Compound; Case; Theory; Remark; Thermochemical threshold energy at 0 K [eV]
gas-phase dissociative ionization e⁻ + CrCp(CO)(NO) → CrCp(CO) + NO⁺ + 2 e⁻; -; r²SCAN-D4//ωB97X-D3(BJ); not checked against measurements; 12.04
the gas-phase dissociative ionization e⁻ + TaCl5(PH3) → TaCl4(PH3)⁺ + Cl + 2 e⁻; -; CCSD(T)//ωB97X-D3(BJ); not checked against measurements; 10.46
gas-phase ion-pair formation e⁻ + TeH(NHtBu) → Te(NHtBu)⁺ + H⁻ + e⁻; -; r²SCAN-D4//ωB97X-D3(BJ); "not checked against measurements; a ground state's spin is unsure"; 9.19
gas-phase dissociative ionization e⁻ + SeMe(NEt2) → Se(NEt2) + CH3⁺ + 2 e⁻; -; r²SCAN-D4//ωB97X-D3(BJ); not checked against measurements; 12.09
gas-phase dissociative electron attachment e⁻ + Zr(SiH3)(NMe2)3 → Zr(NMe2)3 + SiH3⁻; -; PBE0-D3(BJ)//ωB97X-D3(BJ); not checked against measurements; 1.51
the gas-phase dissociative ionization e⁻ + CrCp(OH) → CrCp + OH⁺ + 2 e⁻; -; PBE0-D3(BJ)//ωB97X-D3(BJ); not checked against measurements; 17.33
gas-phase dissociative electron attachment e⁻ + ScCl2(OtBu) → ScCl(OtBu) + Cl⁻; -; B2GP-PLYP-D3(BJ)//ωB97X-D3(BJ); not checked against measurements; 1.77
gas-phase dissociative ionization e⁻ + VCl3(NMe2) → VCl3 + NMe2⁺ (rearranged) + 2 e⁻; -; CCSD(T)//ωB97X-D3(BJ); "not checked against measurements; some of this molecule's thresholds have a large triples correction; spin-contaminated"; 8.77
gas-phase dissociative ionization e⁻ + Si(OMe)3(dmae) → Si(OMe)3⁺ + dmae + 2 e⁻; dmae: 2-dimethylaminoethoxo; r²SCAN-D4//ωB97X-D3(BJ); not checked against measurements; 11.00
gas-phase dissociative electron attachment e⁻ + ZrH(vinyl)3 → ZrH(vinyl)2 + C2H3⁻; -; CCSD(T)//ωB97X-D3(BJ); not checked against measurements; 2.83
the gas-phase ion-pair formation e⁻ + MnCp(CO)(N2) → MnCp(N2)⁻ (as loosely held pieces) + CO⁺ + e⁻; -; B2GP-PLYP-D3(BJ)//ωB97X-D3(BJ); "not checked against measurements; a ground state's spin is unsure; spin-contaminated"; 13.94
gas-phase dissociative ionization e⁻ + SiMe3(OtBu) → SiMe3⁺ + OtBu + 2 e⁻; -; CCSD(T)//ωB97X-D3(BJ); not checked against measurements; 11.41
gas-phase dissociative ionization e⁻ + CoCp(OH2) → CoCp + H2O⁺ + 2 e⁻; -; CCSD(T)//ωB97X-D3(BJ); "not checked against measurements; some of this molecule's thresholds have a large triples correction"; 13.44
gas-phase dissociative ionization e⁻ + YCl2(OtBu) → YCl(OtBu)⁺ + Cl + 2 e⁻; -; ωB97M-V//ωB97X-D3(BJ); not checked against measurements; 11.18
the gas-phase dissociative ionization e⁻ + LaCl3(PMe3) → LaCl3 + PMe3⁺ + 2 e⁻; -; r²SCAN-D4//ωB97X-D3(BJ); not checked against measurements; 8.77
the gas-phase ion-pair formation e⁻ + Y(NH2)(OEt)2 → Y(NH2)(OEt)⁺ + OEt⁻ + e⁻; -; PBE0-D3(BJ)//ωB97X-D3(BJ); not checked against measurements; 8.50
gas-phase dissociative ionization e⁻ + PMe2(OiPr) → PMe(OiPr)⁺ + CH3 + 2 e⁻; -; ωB97M-V//ωB97X-D3(BJ); not checked against measurements; 9.85
gas-phase ion-pair formation e⁻ + Hf(OMe)4 → Hf(OMe)3⁺ + OCH3⁻ + e⁻; -; CCSD(T)//ωB97X-D3(BJ); not checked against measurements; 9.58
polar dissociation of gaseous ScCl2(NiPr2) under electron impact (negative ion: ScCl2⁻, positive ion: rearranged NiPr2⁺); -; ωB97M-V//ωB97X-D3(BJ); not checked against measurements; 6.97
gas-phase dissociative electron attachment e⁻ + SeCl(OSiMe3) → Se(OSiMe3) + Cl⁻; -; r²SCAN-D4//ωB97X-D3(BJ); not checked against measurements; -0.88
gas-phase dissociative ionization e⁻ + WO2(OtBu)2 → WO(OtBu)2 + O⁺ + 2 e⁻; -; ωB97M-V//ωB97X-D3(BJ); not checked against measurements; 20.58
gas-phase ion-pair formation e⁻ + MnCp(CO)2(NH3) → MnCp(CO)2⁻ + NH3⁺ + e⁻; -; PBE0-D3(BJ)//ωB97X-D3(BJ); "not checked against measurements; the double hybrid and the other functionals disagree"; 9.62
gas-phase dissociative electron attachment e⁻ + SbCl3(NMe3) → SbCl2(NMe3)⁻ + Cl; -; ωB97M-V//ωB97X-D3(BJ); not checked against measurements; 1.81
the gas-phase dissociative electron attachment e⁻ + Co(vtms)(CO)(NO) → Co(CO)(NO)⁻ + SiMe3(vinyl); vtms: vinyltrimethylsilane; r²SCAN-D4//ωB97X-D3(BJ); not checked against measurements; 0.43
the gas-phase ion-pair formation e⁻ + W(O)Et4 → W(O)Et3⁺ + C2H5⁻ + e⁻; -; PBE0-D3(BJ)//ωB97X-D3(BJ); not checked against measurements; 8.24
gas-phase dissociative ionization e⁻ + YPhCl2 → YCl2⁺ + Ph + 2 e⁻; -; CCSD(T)//ωB97X-D3(BJ); not checked against measurements; 10.16
the gas-phase dissociative ionization e⁻ + BMe2(dmae) → BMe2 + dmae⁺ (rearranged) + 2 e⁻; dmae: 2-dimethylaminoethoxo; ωB97M-V//ωB97X-D3(BJ); not checked against measurements; 10.66
electron-impact appearance of Cl⁺ from gaseous MoCl5(py), with neutral MoCl4(py) and 2 e⁻ as co-products; py: pyridine; ωB97M-V//ωB97X-D3(BJ); not checked against measurements; 14.63
the gas-phase ion-pair formation e⁻ + Pd(OH)(Me-amd) → Pd(OH)⁻ + Me-amd⁺ (rearranged) + e⁻; Me-amd: N,N'-dimethylacetamidinato; PBE0-D3(BJ)//ωB97X-D3(BJ); not checked against measurements; 9.67
gas-phase ion-pair formation e⁻ + Si(CH2tBu)Cl3 → SiCl3⁻ + CH2tBu⁺ (rearranged) + e⁻; -; CCSD(T)//ωB97X-D3(BJ); not checked against measurements; 7.59
gas-phase ion-pair formation e⁻ + Ti(OMe)4(OMe2) → Ti(OMe)3(OMe2)⁺ + OCH3⁻ + e⁻; -; r²SCAN-D4//ωB97X-D3(BJ); not checked against measurements; 7.32
gas-phase ion-pair formation e⁻ + PhCF3 → C7H5F2⁺ (SMILES F[C](F)c1ccccc1) + F⁻ + e⁻; parent molecule: trifluoromethylbenzene; CCSD(T)//ωB97X-D3(BJ); not checked against measurements; 8.71